First-principles data

r2SCAN gives Y3MnAl3Ga2 [P-62m] a formation energy of -0.64 eV per atom.